First-principles data

| Formula | Space group | Method | Density [g/cm^3] | Energy above the convex hull of competing phases [meV atom⁻¹] | Cohesive energy [eV atom⁻¹] | Density of states at the Fermi level [per eV per atom] |
|---|---|---|---|---|---|---|
| Zr₃TaN₂ | R3̄m, #166 | r2SCAN | 8.79 | 131 | 6.98 | 0.54 |